Calculated properties

crystal; space group; system; method; remark; result
amorphous In-Ga-Zn oxide (In:Ga:Zn = 2:1:2); -; "Ga atom (bonded to 4 O; 3.30 Å from the defect) at an O vacancy with one H 2.9 Å away (charge -1; as H on metal; the missing O was bonded to 2 Ga and 1 Zn; the metals nearest to the vacant site are In at 2.1 Å, In at 2.1 Å, Zn at 2.2 Å, Zn at 3.3 Å and Ga at 3.4 Å)"; DFT (r2SCAN); "not checked against measurements; a learned potential made the glass; it may ionize in a larger cell; metals trap two of the electrons, and in HSE06 such forms are almost never as stable as charge +1; includes a lasting rearrangement of the glass; without the cell's charged background, about 0.2 eV higher per unit of positive charge; with the core hole its sign may differ"; "initial-state Ga 1s binding energy relative to the average for gallium in the defect-free film -0.20 eV; initial-state ΔBE(Ga 1s) vs. the same atom without the defect 0.08 eV"
gaseous CoCp(PH3); -; name: (cyclopentadienyl)(phosphine)cobalt; binary-encounter-Bethe (BEB) theory on G0W0 levels//ωB97X-D3(BJ); not checked against measurements; "maximum of the total ionization cross section σ_ion(E) for electron collisions 21.9 Å²; electron energy E_max at peak ionization cross section 77 eV"
interstitial O near the interface of Hf₀.₅Zr₀.₅O₂/SiO₂ on Si(001); -; 0.2 Å into the amorphous SiO2 from interface 3, the second interface of SiO2 with Hf0.5Zr0.5O2, bonded to 1 Hf + 2 Si at charge -2; TASK; "one site in one model; shallow levels aren't counted"; thermodynamically stable charge state across the entire band gap of Si -2 e
monoclinic zirconia; -; Ge–Ge complex (Ge_{Zr}–Ge_{Zr}), charge 0, atom: O with 1 Ge at 1.88 Å and 2 Zr at 2.20 to 2.22 Å, 1.9 Å from the defect; HSE06 ΔSCF on r2SCAN geometries; such values missed their lab check; "O 1s core-level shift relative to the same site in the perfect crystal -0.12 eV; O 1s core-level binding energy shift relative to the average over O sites in the perfect crystal 0.13 eV"
hydroxylated (1̄11) surface of monoclinic HfO₂, bearing 2.3 terminal and 2.3 bridging OH groups per square nanometre; -; reaction Fe(CO)5 → Fe(CO)4* + CO (neutral ligand's displacement), 1.31 nm² supercell; r2SCAN+rVV10; -; "transition-state interatomic distance of the Fe–O bond made in the reaction 2.45 Å; TS bond length of the Fe–C bond that is cleaved 2.09 Å; lower bound on the magnitude of the imaginary frequency at the transition state 179 cm-1"
HBr on β-Si₃N₄(0001) with 6.0 Cl and 6.0 NH per nm²; -; molecular adsorbate, areal density 0.67 nm⁻²; r2SCAN+rVV10; -; "total Bader charge summed over the adsorbate atoms, net of nuclear charge -0.01 e; E_vac(after adsorption) − E_vac(before adsorption) 0.18 eV"
vitreous GeSe₂; -; one HCl molecule, lowest-energy solute site in one amorphous cell, centred 3.3 Å from the nearest atom of the solute-free host, minimum solute–host separation r(H–Se) = 2.26 Å; r2SCAN on r2SCAN+rVV10 geometries; "not checked against measurements; a learned potential made the glass"; gas insertion energy E_ins (w.r.t. the free gas, negative for binding) -0.22 eV
silicon (Si); -; Se–O complex (Se_{Si}–Oᵢ), most favourable atomic arrangement for each defect charge; DD-r2SCAN; -; "relaxation volume in charge state 0 15.0 Å3; lower bound over defect orientations of the formation energy change per unit tensile biaxial strain in the (001) plane, defect charge 0 -137 meV/%; (dE_f/dε_∥)_max over orientations, (001) biaxial strain, tension positive, q = 0 -78 meV/%; dE_f/dε for uniaxial stress ∥ [110] (ε > 0 in tension, q = 0, min. over orientations) -104 meV/%; strain derivative of the defect formation energy for uniaxial stress along [110] (tensile strain positive), charge state 0, maximum over defect orientations -21 meV/%"
cubic boron arsenide; F4̄3m, cubic; Si–H complex (Si_{As}–Hᵢ), most favourable atomic arrangement for each defect charge; hybrid DFT (HSE06); "the pair may not be bound; not checked against measurements"; "relaxation volume in charge state -2 with the Fermi level at the valence band maximum 4.7 Å3; ΔV_rel (q = -2, EF = EC) 6.8 Å3; minimum dE_f/dε over defect orientations for biaxial tensile strain in the (001) plane, q = -2, EF at the VBM -66 meV/%; biaxial strain coefficient of the defect formation energy ((001) plane, tensile positive), highest value over all orientations, charge state -2, Fermi energy at the valence-band edge -65 meV/%; strain sensitivity of the defect formation energy under [110] uniaxial tensile stress, signed minimum over orientations (q = -2, Fermi level at VBM) -57 meV/%; strain coefficient of the formation energy (tension positive) for uniaxial loading along [110] with free lateral relaxation, most positive over orientations, charge -2, Fermi level at EV -7 meV/%"
gaseous Si(iBu)F2; -; name: difluoro(isobutyl)silicon; binary-encounter-Bethe (BEB) theory on G0W0 levels//ωB97X-D3(BJ); this method missed its lab check; maximum of the total ionization cross section σ_ion(E) for electron collisions 16.1 Å²
gas-phase formation of Ta(PH₂)Cl₄ and HCl from TaCl₅ and PH₃ by protonolysis; -; -; ωB97X-D3(BJ); -; "Ta–Cl bond distance (reacting bond, first reactant) 2.27 Å; Mayer bond index for the Ta-Cl bond that reacts in the first reactant 1.22; Hirshfeld charge of Ta in the first reactant 0.61 e; H–P bond length (reacting bond, second reactant) 1.42 Å; Mayer's bond order for the reacting hydrogen-phosphorus bond in the second-listed reactant 0.98"
a-InGaZnO (In:Ga:Zn = 5:1:3); -; "O atom (bonded to 3 In; 2.92 Å from the defect) at an O vacancy (charge +2; the missing O was bonded to 3 In and 1 Zn; nearest metals Zn at 2.1 Å, In at 2.5 Å, In at 2.6 Å, In at 2.8 Å and Zn at 3.1 Å)"; HSE06 on r2SCAN geometries; "such values missed their lab check; a learned potential made the glass; includes a lasting rearrangement of the glass"; ¹⁷O quadrupole coupling constant (C_Q) 4.75 MHz
clean IrO₂(110) surface; -; etch step Cl2(g) → 2 Cl (each on 1 Ir) (Cl2 breaking its Cl-Cl bond), 1.20 nm² supercell; r2SCAN+rVV10; "not checked against measurements; a structure isn't fully relaxed"; reaction energy ΔE for the same dissociation step (most stable product found relative to the isolated reactants, possibly bonded differently than in the equation) -4.34 eV
diffusion of the pair of substitutional C and a vacancy on Si sites along the (011) twin boundary in C54 TiSi2; -; axes ordered a < b < c; RPBE; not checked against measurements; E_seg relative to the same defect in bulk TiSi₂ (negative = bound) -0.10 eV
Be/Ge co-substituted wurtzite GaN with cation-site fractions of 25% Be and 25% Ge; -; unstressed, disorder represented by a single Ga₂₄Be₁₂Ge₁₂N₄₈ quasirandom cell; DFT (r2SCAN); not checked against measurements; "static relative permittivity εr normal to c at constant strain 10.12; static dielectric tensor component ε33 at fixed strain 11.09"
zero-bias junction of w-Al₀.₆₇Sc₀.₃₃N(0001) with Ti-terminated TiN(111) on both sides; -; 8 cation planes thick, ordered alloy with zigzag chains of the rarer cation, rock-salt TiN strained to fit the film, abrupt single-domain model, with W in place of the metal of the electrode's first plane at its top interface, polarized toward the top interface, at the interface that the polarization points toward; r2SCAN+rVV10; "not checked against measurements; the electrode is strained by up to 5.6%; an electrode reconstructed"; "areal number density of film Sc to electrode W contacts 25.3 per nm²; shortest contact distance between film Sc and electrode W atoms 2.76 Å; average Sc(film)–W(electrode) bond length 3.69 Å; areal number density of film Al to electrode W contacts 21.7 per nm²; shortest contact distance between film Al and electrode W atoms 2.98 Å; average Al(film)–W(electrode) bond length 3.03 Å"
IrAl3; P63/mmc; cleavage on the (01-12) plane, Na3As-type structure, cut between atomic planes 0.89 Å apart, with Ir and Al outermost on both sides; DFT (r2SCAN); -; "decohesion energy without relaxation at a separation of 0.15 Å beyond the equilibrium interplanar spacing 0.107 J/m²; decohesion energy without relaxation at a separation of 0.3 Å beyond the equilibrium interplanar spacing 0.369 J/m²; decohesion energy without relaxation at a separation of 0.45 Å beyond the equilibrium interplanar spacing 0.716 J/m²; decohesion energy without relaxation at a separation of 0.6 Å beyond the equilibrium interplanar spacing 1.100 J/m²; decohesion energy without relaxation at a separation of 0.8 Å beyond the equilibrium interplanar spacing 1.615 J/m²; decohesion energy without relaxation at a separation of 1.05 Å beyond the equilibrium interplanar spacing 2.171 J/m²"
F penetration into Nb(110); -; 1.6 × 10¹⁴ F atoms/cm², migration from the most favorable site no deeper than 2.15 Å to the most favorable one 2.15–4.3 Å deep; rev-vdW-DF2 + harmonic transition-state theory; "not checked against measurements; a lower minimum on the outer side makes the barrier from there higher; almost no barrier, so only a formal rate"; "log₁₀(k/s⁻¹) at 200 °C 12.7; log₁₀(k/s⁻¹) at 300 °C 12.7; log₁₀(k/s⁻¹) at 400 °C 12.7"
O loss from adsorbed HCOOH to give CHOH* and O* on Mo(321) after preadsorption of 2.4 C5H5 per nm²; -; supercell area of 1.67 nm²; optB88-vdW//rev-vdW-DF2; "not checked against measurements; the layer has a lower arrangement that the search missed"; reaction energy at infinite separation of the adsorbed species -1.11 eV
(2×1)-reconstructed Si₀.₅Ge₀.₅(100) surface with each dimer atom terminated by one fluorine atom; -; "etch step (*Ge)(*Si)SiF2 + H(g) → (*Ge)SiHF2 + *Si• (H• breaking the Si-Si back bond; once the site has reacted with 1 F2), at a site with one Si that starts bonded to F at 1.59, F at 1.59, Si at 2.34 and Ge at 2.38 Å, whose 2.34 Å bond breaks, 1.22 nm² cell"; r2SCAN+rVV10; "not checked against measurements; one random arrangement of the alloy"; product energy relative to the separated reactants -1.36 eV
gas-phase protolysis MoH2Cp2 + (CH3)3CNH2 → MoH((CH3)3CNH)Cp2 + H2; -; -; ωB97X-D3(BJ); -; "S(TS) − S(separated reactants) at 298 K and 1 bar on the singlet spin surface -179.6 J/(mol K); zero-point energy correction to the activation enthalpy from separated reactants (singlet pathway) -2.7 kJ/mol"
amorphous In-Zn-O with In:Zn = 1:5; -; "O atom (bonded to 4 Zn; 3.03 Å from the defect) at interstitial H (charge -1; as a hydroxyl; nearest metals Zn at 2.4 Å, Zn at 2.6 Å, Zn at 2.7 Å, Zn at 2.9 Å and Zn at 3.0 Å)"; DFT (r2SCAN); "such values missed their lab check; a learned potential made the glass; it may ionize in a larger cell; metals trap two of the electrons, and in HSE06 such forms are almost never as stable as charge +1"; "¹⁷O quadrupole coupling constant (C_Q) -2.18 MHz; ηQ 0.83"
CH₃C(CH₂)₂NH₂(ads) → CH₃C(CH)(CH₂)NH₂(ads) + H(ads) on the Pt(111) surface; -; -; optB88-vdW//rev-vdW-DF2; the same calculation in rev-vdW-DF2 missed its lab check; energy barrier for the surface reaction from the adsorbed initial state 1.37 eV
clean Cu(110); -; ordered monolayer of the thiol C12H26S (R-SH → RS* + ½ H2, R = dodecyl); rev-vdW-DF2; "not checked against measurements; without the metal adatoms that real thiolates bind; a thicker slab binds a little more weakly; a small difference, which magnifies errors"; "energy change per molecule added on taking the packing density from 3.72 to 4.46 per nm² (negative if energy is released) -2.8 eV; energy change per molecule added on taking the packing density from 4.46 to 5.58 per nm² (negative if energy is released) -2.4 eV"